Calculated properties

orthorhombic strontium copper sulfide (SrCuS2) (Cmcm) was studied in r2SCAN, where its calculated band gap E_g equals 0.00 eV.
InGa7Sb8 (F-43m) was studied in r²SCAN+rVV10, where its zz component of the In electric-field-gradient tensor in its principal axis system equals 0.00 ×10²¹ V/m².
Within r2SCAN, rhombohedral intermetallic ScCu3 (R-3m) is found to have an interband ε_2 at 3 eV of 11 and an interband ε_2 at 5 eV of 5.9.
hexagonal intermetallic CaRh2 (P63/mmc) was studied in r2SCAN, where its formation enthalpy equals -0.45 eV/atom.
orthorhombic intermetallic BaCa2Pd (Cmcm) was studied in r2SCAN, where its absorption cross section per unit volume of a small sphere in water from 400 to 700 nm equals 43 μm²/μm³ and its absorption cross section per unit volume of a small sphere in water from 700 to 1350 nm equals 7.0 μm²/μm³.
Within r2SCAN, HfMnRh4Zn2 (P4/mmm) is found to have a stiffness coefficient c11 of 314 GPa, a stiffness coefficient c12 of 101 GPa, a stiffness coefficient c13 of 159 GPa, a stiffness coefficient c33 of 261 GPa, a stiffness coefficient c44 of 106 GPa and a stiffness coefficient c66 of 54.7 GPa.
Within r2SCAN, rhombohedral intermetallic YCu9Ag2 (R-3m) is found to have a bare conduction-electron plasma energy E_p of 4.84 eV, a minimum unscreened plasma energy over polarizations of 4.38 eV, a lowest bulk plasmon energy of 7.57 eV, a negative of the ratio of the real to the imaginary part of the permittivity at 633 nm of 0.92, an α_s (opaque sample) of 28 % and a visible transmittance T_vis at a film thickness of 10 nm of 31 %.
triclinic C24H18Cl4N2O8 (P-1) was studied in r²SCAN+rVV10, where its B_0 equals 18 GPa.
monoclinic RbCr(C2O4)2·2H2O (C2/m) was studied in r²SCAN+U shifted to the HSE06 gap, where its principal refractive index at 589 nm (23° from a) equals 1.44, its n_b(589 nm) equals 1.57 and its 589 nm refractive index for polarization 21° off the c-axis equals 1.77.
Within r2SCAN, tetragonal neodymium rhodium silicide (NdRhSi3) (I4mm) is found to have a B_0 of 126 GPa.
DyCoH6 (R-3m) was studied in r2SCAN, where its formation enthalpy equals -0.41 eV/atom.
K3Nd3US8 (R-3m) was studied in r²SCAN+rVV10, where its absolute local spin moment on U with SOC included and 4f moments omitted equals 1.77 μ_B.
orthorhombic gadolinium gallium oxide (Gd3GaO6) (Cmc21) was studied in r2SCAN, where its Ga 4p orbital occupancy per atom equals 0.8, its DOS-weighted average of E − E_VBM over occupied Ga 4p states equals -3.04 eV, its O 2p orbital occupancy per atom equals 4.9 and its DOS-weighted average of E − E_VBM over occupied O 2p states equals -1.79 eV.
Within r²SCAN+rVV10, C15H18ClNO (P21) is found to have a mean net atomic charge of C from Bader analysis of 0.13 e, a mean net atomic charge of H from Bader analysis of 0.04 e, a mean net atomic charge of O from Bader analysis of -1.24 e, a mean net atomic charge of N from Bader analysis of -1.28 e and a mean net atomic charge of Cl from Bader analysis of -0.29 e.
rhombohedral PuGeF6 (R-3m) was studied in r²SCAN+U, where its calculated smallest valence-to-conduction band separation at the same k-point equals 1.37 eV and its bandgap calculated with spin–orbit coupling (SOC) equals 1.41 eV.
orthorhombic potassium gold iodide (K4AuI3) (Cmmm) was studied in r²SCAN+rVV10, where its hull distance equals 41 meV per atom, its atomisation energy per atom equals 2.78 eV/atom, its calculated density equals 3.69 g/cm3 and its formation energy E_f calculated with spin–orbit coupling (SOC) equals -1.269 eV/atom.
Within r2SCAN, tetragonal La3Cu2B2N3 (I4/mmm) is found to have a stiffness coefficient c11 of 202 GPa, a stiffness coefficient c12 of 127 GPa, a stiffness coefficient c13 of 82.5 GPa, a stiffness coefficient c33 of 244 GPa, a stiffness coefficient c44 of 73.2 GPa and a stiffness coefficient c66 of 91.9 GPa.
orthorhombic intermetallic Ba7Pd2In2 (Cmmm) was studied in r2SCAN, where its Ba 5p orbital occupancy per atom equals 6.0, its band center ε_5p − E_F of occupied Ba states equals -14.45 eV, its Pd 4d orbital occupancy per atom equals 9.7, its band center ε_4d − E_F of occupied Pd states equals -3.01 eV, its In 5s orbital occupancy per atom equals 1.6 and its band center ε_5s − E_F of occupied In states equals -5.03 eV.
Within r²SCAN+rVV10, monoclinic intermetallic BaPdAuBi2 (P21/m) is found to have a Bi 6s orbital occupancy per atom of 1.8, a band center ε_6s − E_F of occupied Bi states of -11.07 eV, a Bi 6p orbital occupancy per atom of 3.7 and a band center ε_6p − E_F of occupied Bi states of -2.87 eV.
Within r2SCAN, monoclinic strontium gallium germanide (Sr3Ga4Ge2) (C2/m) is found to have a stiffness coefficient c46 of -8.3 GPa.
monoclinic W2O3(PO4)2 (P21/m) was studied in r2SCAN, where its mean net atomic charge of W from Bader analysis equals 3.17 e, its mean net atomic charge of P from Bader analysis equals 3.92 e and its mean net atomic charge of O from Bader analysis equals -1.29 e.
Within r2SCAN, hexagonal intermetallic NbMnIr6 (P-6m2) is found to have a Nb 4d orbital occupancy per atom of 4.2, a band center ε_4d − E_F of occupied Nb states of -3.49 eV, a Mn 3d orbital occupancy per atom of 5.6, a band center ε_3d − E_F of occupied Mn states of -2.73 eV, an Ir 5d orbital occupancy per atom of 7.9 and a band center ε_5d − E_F of occupied Ir states of -3.55 eV.
Within r2SCAN, orthorhombic samarium aluminum germanide (Sm2Al3Ge4) (Cmce) is found to have a stiffness coefficient c44 of 62.9 GPa, a stiffness coefficient c55 of 43.8 GPa and a stiffness coefficient c66 of 48.4 GPa.
CsThSe2Cl (P21/m) was studied in r²SCAN+rVV10 shifted to the HSE06 gap, where its refractive index n (λ → ∞) equals 2.09, its high-frequency dielectric constant equals 4.39, its refractive index at 589 nm equals 2.21, its long-wavelength Δn equals 0.230, its birefringence at 589 nm equals 0.300 and its Abbe number V_d equals 13.
Y5MgS6 (C2/m) was studied in r2SCAN, where its bare conduction-electron plasma energy E_p equals 3.71 eV, its minimum unscreened plasma energy over polarizations equals 3.12 eV, its lowest bulk plasmon energy equals 2.81 eV, its width of the transparent region above the plasmon frequency equals 0.00 eV, its negative of the ratio of the real to the imaginary part of the permittivity at 633 nm equals 2.0 and its α_s (opaque sample) equals 31 %.
ZrNiPdZn (F-43m) was studied in r2SCAN, where its closest Ni–Zn contact distance equals 2.70 Å, its closest Zr–Ni contact distance equals 2.70 Å and its closest Zr–Pd contact distance equals 2.70 Å.
monoclinic intermetallic Ca3Ag7Ga4 (C2/m) was studied in r2SCAN, where its lightness in the CIE L*a*b* color space equals 86, its a* coordinate in CIELAB color space equals 1, its CIE b* equals 4 and its metric chroma C*_ab equals 4.
hexagonal cerium rhodium lead hydride (CeRhPbH2) (P63/mmc) was studied in r2SCAN, where its DOS(E_F) equals 0.66 per eV per atom.
Within r2SCAN, NbIrGa (P-62m) is found to have a B_0 of 228 GPa.
triclinic C14H18N12NiO8 (P-1) was studied in r²SCAN+rVV10 shifted to the HSE06 gap, where its principal refractive index at 589 nm (28° from a) equals 1.52, its 589 nm refractive index for polarization 24° off the c-axis equals 1.75 and its refractive index n at 30° from [010] (λ = 589 nm) equals 1.92.
Within r2SCAN, orthorhombic intermetallic ZrCuGa (Imm2) is found to have a calculated band gap E_g of 0.00 eV.
Within r²SCAN+rVV10, KNdSiSe4 (P21) is found to have a zz component of the K electric-field-gradient tensor in its principal axis system of 0.84 ×10²¹ V/m², a K quadrupolar asymmetry parameter η_Q of 0.39, an unsigned quadrupole coupling constant (QCC) of K of 1.22 MHz, a highest-frequency K NQR line of 0.625 MHz, a zz component of the Si electric-field-gradient tensor in its principal axis system of -0.89 ×10²¹ V/m² and a Si quadrupolar asymmetry parameter η_Q of 0.51.